{"compound": "SnSe", "system": "two-dimensional crystal", "method": "HSE06@PBE", "ionization potential (IP) [eV]": 4.57}